First-principles data

| formula | space group | case | functional | remark | result |
|---|---|---|---|---|---|
| near-interfacial V_O defect with one H atom added, a-Al2O3 on a-In3GaZn2O8 | - | d_int = 1.3 Å (in a-In3GaZn2O8, from interface #1) | HSE06 | one site in one model; a nearby site is lower; a lower state of another sort isn't counted; a lower structure may be missing; the passivant doesn't stay bonded at the defect; not checked against measurements | energy gain on capture of a free H atom (positive if bound) without change of the charge state +2 2.20 eV |
| the gas-phase reaction Si(iPr)4 → SiH(iPr)3 + propene | - | - | ωB97M-V//PBE0-D3(BJ) | not checked against measurements | enthalpy of activation at 298 K (one step) 361.3 kJ/mol; Δ‡G (one step, 298 K, 1 bar) 361 kJ/mol; Δ‡G (one step, 500 K, 1 bar) 359 kJ/mol; Δ‡G (one step, 700 K, 1 bar) 357 kJ/mol |
| AlAs | - | La incorporated on the Al sublattice (La_Al) | r2SCAN with HSE06 band edges | - | max. stable charge state q 1 e; minimum stable charge q_min 0.00 e |
| IrCl(CO)3(g) dissociating to IrCl(CO)2(g) and CO(g) | - | - | CCSD(T)//ωB97X-D3(BJ) | not checked against measurements | bond dissociation energy D_0 1.40 eV |
| CH3OH adsorbed on Si-terminated C49-TiSi2(021) (axes a < c < b) | - | - | detailed balance with unit sticking on r2SCAN+rVV10//rev-vdW-DF2 | the same calculation in rev-vdW-DF2 missed its lab check on binding energies | log10 of the desorption rate constant in s⁻¹ at 200 °C 10.4; log10 of the desorption rate constant in s⁻¹ at 300 °C 11.3; log10 of the desorption rate constant in s⁻¹ at 400 °C 11.9 |
| SO2 adsorbate on a clean TiO2(101) substrate (anatase phase) | - | 0.86 intact molecules per nm² | r2SCAN+rVV10 | not checked against measurements | adsorption energy (negative if bound) -1.02 eV |
| product complex of the gas-phase reaction WF6 + Si(OH)(NH2)3 → W(OSi(NH2)3)F5 + HF | - | singlet; second reactant: a molecular model of a silanol on nitride; surface modeled: silicon nitride | ωB97X-D3(BJ) | - | H–F distance (bond formed in the reaction) 0.97 angstrom; MBO of the H–F bond that forms in the reaction 0.86 |
| Al0.67Sc0.33N (wurtzite), Lu content 4.17% of cation sites | - | zero pressure, one Al30Sc16Lu2N48 SQS, single-domain state | r2SCAN | the same calculation in r2SCAN+rVV10 missed its lab check | d33 piezoelectric coefficient 24.1 pm/V; d31 piezoelectric coefficient -8.7 pm/V; d15 piezoelectric coefficient -2.1 pm/V; d33,f of a substrate-clamped film along the c axis 12.65 pm/V |
| substitutional Al on the Ga site plus added F near the a-SiO2/a-InGaZnO4 heterointerface (interface model 2) | - | d_int = 6.4 Å (in a-InGaZnO4, from interface #1) | r2SCAN | one site in one model; the passivant doesn't stay bonded at the defect; not checked against measurements | passivation reaction energy referenced to F2 molecules, with the Fermi level at mid-gap of amorphous InGaZnO4 (negative = exothermic) -1.94 eV; reaction energy of passivation by HF with release of 1/2 H2, Fermi level at midgap of amorphous InGaZnO4 (negative = exothermic) 0.88 eV |
| reaction CH3C(CH2)CH3* → CH3C(CH2)CH2* + H* on Al-terminated RuAl(100) precovered with 1.9 tmm per nm² | - | 1.07 nm² cell, tmm: trimethylenemethane | optB88-vdW//rev-vdW-DF2 | the same calculation in rev-vdW-DF2 missed its lab check on clean surfaces' barriers; any barrier to entering the layer is left out | energy of the activated complex relative to the reactant in the gas phase 0.14 eV |
| Hf0.5Zr0.5O2 with tungsten on 6.25% of its cation sites and charge-compensating vacancies on 3.12% of its cation sites, in the polar orthorhombic Pca2_1 phase | - | σ = 0, single SQS configuration, Zr15Hf14W2O64 | HSE06 | not checked against measurements | K_VRH 159 GPa; shear modulus G (VRH) 96 GPa |
| Hf_Ir in IrSi(011) (Si-terminated, site depth 0.6 Å) | - | axis convention b < a < c, Hf relaxes away from the substitutional site | RPBE on rescaled rev-vdW-DF2 geometries | the same calculation in rev-vdW-DF2 missed its lab check on pure metals | Hf_Ir defect formation energy with chemical potentials from solid Hf and solid Ir 0.35 eV |
| gas-phase dissociation GeMe2(NMe2) → GeMe2 + NMe2 | - | - | PBE0-D3(BJ)//ωB97X-D3(BJ) | not checked against measurements; a structure keeps a stray imaginary mode | bond dissociation energy D_0 2.03 eV |
| amorphous LaAlO3 | - | reaction La-O + H2O → La-OH + H-O of one molecule with one La-O bond, at one 2.5 Å bond picked for a low transition state, with the attacked La bonded to 6 O, and the leaving O to 1 Al and 3 La at angles of 91°, 111° and 141° to the bond | r2SCAN+rVV10 | barely checked against measurements; a learned potential made the glass; other bonds change too; probably about 0.2 eV too low, to judge by coupled cluster on molecules; the search is unsure in glasses with a metal; the attacked bond doesn't fully break | transition-state energy relative to the gas-phase molecule and pristine glass -0.88 eV |
| an O vacancy near the interface of amorphous Al2O3 on amorphous InGaZn4O7 | - | 1.9 Å into the amorphous Al2O3 from interface 1, at a site bonded to 4 Al | HSE06 | one site in one model | M_tot (spin) for charge state 0 0.00 Bohr magnetons; smallest Al-Al interatomic distance across the vacant site (charge state 0) 2.51 angstrom |
| gaseous ZnCl2(NH3) | - | name: amminedichlorozinc | CCSD(T)//ωB97X-D3(BJ) | not checked against measurements | IE_v 10.77 eV; IE_ad 10.00 eV; vertical first electron affinity 0.31 eV; adiabatic electron affinity EA_ad 0.44 eV; VDE (anion) 1.75 eV |
| W substituting for Al at the Σ5 (310)[001] symmetric tilt grain boundary in RhAl with the CsCl structure | - | most stable solute configuration, Γ = 1/0.84 atoms/nm² | r2SCAN | - | distance from the W solute to the nearest Rh atom 2.69 angstrom; distance from the W solute to the nearest Al atom 2.82 angstrom; μ_Hirshfeld(W solute) 0.00 Bohr magnetons; W solute Voronoi volume 15.7 Å³ |
| Si-H cleavage by HF2⁻(aq) in Si(OH)3-H | - | 3 extra explicit H2O, [etchant] = 1 M, associative pathway | LC-ωPBE-D3(BJ)/SMD//B3LYP-D4 | this method missed its lab check; the change with temperature is unreliable | log10 of the Eyring rate constant per bond (s⁻¹) at 80 °C and 1 M etchant 1.9 |
| Zr2Al3 | Fdd2 | r2SCAN structure, axes c < a < b | r2SCAN | - | ⟨vF⟩ 4.08 ×10⁵ m/s |
| substitutional Ag at the Ni site 4.0 Å below the Ni/Si-terminated NiSi(111) surface | - | lattice parameters b < a < c | rev-vdW-DF2 | - | Ag height above the topmost atoms of the clean surface -3.89 angstrom; off-site relaxation distance of silver 0.08 angstrom; Ag–Si NN distance 2.43 angstrom; Ag–Ni NN distance 2.68 angstrom; AIM atomic charge q_Ag -0.49 e; max. host atom displacement 0.22 angstrom |
| rhombohedral B6P | R-3m, #166 | - | RPBE//rev-vdW-DF2 | not checked against measurements | E_f (from α-boron and black phosphorus) -0.30 eV atom⁻¹ |
| Si(110)/SiO2 interface | - | Si dangling bond (backed by three Si, a centre of the Pb family) near the interface, located in Si, interface 2 at a distance of 0.9 Å | HSE06 | one site in one model | M_tot (spin) for charge state -1 0.00 Bohr magnetons; Si–Si bond length, the shortest bond of the Si atom, in charge state -1 2.296 angstrom; IAO charge on the silicon atom (q = -1) -0.39 e |
| clean Pd(111) | - | - | r2SCAN on r2SCAN+rVV10 geometries | - | electron work function 5.28 eV |
| a-BN with sp² hybridization | - | reaction B-N + NH3 → B-NH2 + H-N of one molecule with one B-N bond, one bond selected for low ETS, r = 1.48 Å, CN(attacked B) = 3 N, CN(leaving N) = 3 B, θ(B–N–B) = 102° and 143° relative to the bond | transition-state theory on r2SCAN+rVV10 | not checked against measurements; the glass is a bond-switching model; the highest of 2 saddles; rough, as the saddle's unstable mode wasn't resolved; no tunnelling or back reaction | log10 of the attempt frequency in s⁻¹ at 900 °C, including the zero-point energy factor 13.3 |